When a (110) film of MnPt2Al (about 12 Å thick, with Ga for the outermost Al) is calculated with HSE06, the net spin moment is 1.14 μB per atom.

When TaNb2Mo5C8 in Pm is calculated with r2SCAN+SOC, the density of electronic states g(E) within roughly 0.4 eV on either side of the Fermi level is 0.451 states/eV per atom.

When a (10-10)-oriented Pb2Ti6O surface in P-3m1 (20.6 Å thick layer) is calculated with vdW-DF2 (remark: doubtful: it includes the strain energy of another functional's geometry), the E_surf is 0.87 J/m2.

We ran PET-OMat-S (machine-learned potential) on Ge substituting for Ga (site 3 of 3) in ScRh6Ga5 in C2/m (1 in 15) and found that its ΔE_sub is 0.77 eV.

When RhRb3CsO4 in Cm is calculated with r2SCAN (remark: doubtful), the reciprocal of the direction-averaged inverse hole effective mass is 4.929 m_e.

When a (100)-oriented PdTiZr surface in I4mm (7.9 Å thick layer) is calculated with r2SCAN, the average nearest-neighbor distance is 2.697 angstrom, the slab thickness between the outermost nuclei is 6.306 angstrom and the minimum distance between any two atoms is 2.537 angstrom.

We ran PBEsol on a (100)-oriented paramontroseite VO2 surface (4.6 Å thick layer) and found that its density of electronic states g(E) within roughly 0.2 eV on either side of the Fermi level is 0.399 states/eV per atom, its spin polarization P close to the Fermi level is 97.83 % and its largest on-site spin moment is 0.830 μ_B.

We ran HSE06 on a (11-20)-oriented ordered TaW0.5Mo0.5P2 surface in P-6m2 (6.5 Å thick layer) (remark: doubtful: it includes the strain energy of another functional's geometry) and found that its E_surf is 2.68 J/m2.

We ran N12-SX on Cl substituting for O in SrLa2RuO6 in R-3 (1 in 24) and found that its net spin magnetic moment per cell is 7 μ_B and its largest on-site spin moment is 1.587 μ_B.

When neutral antisite gallium on the copper sublattice (Ga_{Cu}) (4-fold site) in Ga4ZnCu3Ca2 in P-4m2 (30-atom supercell) is calculated with r2SCAN+D3(BJ), the density of electronic states g(E) within roughly 0.4 eV on either side of the Fermi level is 0.363 states/eV per atom.

We ran PBEsol on a neutral vacancy on the magnesium sublattice (V_{Mg}) in Al3CoMg2 in P63/mmc (relative to the pure elements, supercell of 36 atoms) and found that its formation enthalpy is 1.74 eV.

When Co5Fe2Ti in I4/mmm is calculated with r2SCAN (remark: doubtful), the formation energy per atom is -0.19 eV/atom.

We ran PBEsol on HfSHBr in R3m and found that its calculated direct gap Eg,dir is 2.429 eV.

When a neutral vacancy on the tellurium sublattice (V_{Te}) (site 2 of 2) in La8GeTe4S3 in R-3m (32-atom supercell) is calculated with PBEsol, the density of electronic states g(E) within roughly 0.4 eV on either side of the Fermi level is 0.550 states/eV per atom.

When AuKTe2 in P4/mbm is calculated with PBEsol (remark: doubtful), the reciprocal of the direction-averaged inverse hole effective mass is 1.091 m_e.

We ran r2SCAN on Zn3PtY3Si2 in P-62m and found that its formation energy per atom is -0.84 eV/atom.

We ran LDA on Al substituting for Co in C15 TaCo2 in Fd-3m (1 in 16) (remark: doubtful: it includes the strain energy of another functional's geometry) and found that its ΔE_sub is -0.76 eV.

When As substituting for S (site 1 of 2) in SnPtS2Te2 in P3m1 (1 in 8) is calculated with LDA, the density of electronic states g(E) within roughly 0.4 eV on either side of the Fermi level is 0.276 states/eV per atom.

We ran optB86b-vdW on a (0001)-oriented slab of Co2Ir2Ru (film thickness ~10 Å, plane indexed on the ordered lattice, Ag replacing the outermost Ir atoms) and found that its work function Φ is 4.79 eV.

When bismuth at the silicon position (Bi_{Si}) in tetragonal SiS2 in I-42d (substituted fraction x = 1/16) is calculated with r2SCAN+D4, the net spin magnetic moment per cell is 1 μ_B and the largest on-site spin moment is 0.137 μ_B.

When selenium at the aluminum position (Se_{Al}) in NiAs-type AlP (substituted fraction x = 1/18) is calculated with r2SCAN, the lattice parameter along the a axis is 3.587 angstrom, the unit-cell parameter c is 5.789 angstrom, the average nearest-neighbor distance at the 6-coordinate dopant site is 2.545 angstrom and the change in cell volume per atom is 1.235 %.

When iron at the silicon position (Fe_{Si}) in Hf5Si3 in P63/mcm (doped with 16.7% iron) is calculated with r2SCAN, the lattice parameter along the a axis is 7.846 angstrom, the unit-cell parameter c is 5.541 angstrom, the average nearest-neighbor distance at the 11-coordinate dopant site is 2.869 angstrom and the change in cell volume per atom is 0.544 %.

We ran r2SCAN+D3(BJ) on phosphorus at the sulfur position (P_{S}) (site 3 of 3) in ordered In0.875Ga0.125Se0.625S0.375 in P3m1 (substituted fraction x = 1/12) and found that its net spin magnetic moment per cell is 1 μ_B and its largest on-site spin moment is 0.286 μ_B.

When scandium at the indium position (Sc_{In}) in orthorhombic InS (substituted fraction x = 1/16) is calculated with HSE06 (remark: doubtful: it includes the strain energy of another functional's geometry), the ΔE_sub is -1.74 eV.

When a neutral Si vacancy (6-fold site) in Nb10Si7 in P-31m (34-atom cell) is calculated with r2SCAN (remark: doubtful: the average over energy may be far from the value at the Fermi level itself, and can even change the other way), the density of electronic states g(E) within roughly 0.4 eV on either side of the Fermi level is 0.564 states/eV per atom.

We ran PBEsol+DMFT on Co substituting for Ag in LaAgSeTe in P21/c (12.5% Co) and found that its largest persistent d-electron local moment in the paramagnet is 1.933 μ_B and its largest equal-time local magnetic moment of any d shell is 1.999 μ_B.

When the (11-20) surface of TaWMo2C4 in P3m1 (4.4 Å film) is calculated with vdW-DF3-opt2 (remark: doubtful: it includes the strain energy of another functional's geometry), the E_surf is 3.71 J/m2.

When As substituting for P (3-fold site) in RhNiP in P31m (1 in 9) is calculated with HSE06 (remark: doubtful: it includes the strain energy of another functional's geometry), the ΔE_sub is 0.64 eV.

When Mo2ZrO8 in C2/m is calculated with HSEsol, the calculated band gap is 4.10 eV.

We ran r2SCAN+rVV10 on a (110)-oriented Ni5Fe surface in P4/mmm (3.5 Å thick layer) and found that its E_surf is 2.76 J/m2.

We ran r2SCAN on indium at the gold position (In_{Au}) in Sn4Ag3AuBa2 in P-4m2 (substituted fraction x = 1/4) and found that its density of electronic states g(E) within roughly 0.4 eV on either side of the Fermi level is 0.434 states/eV per atom.

We ran GW (G₀W₀@r2SCAN) on ordered SrSi0.25Ge0.75F in Pm and found that its calculated band gap is 1.46 eV.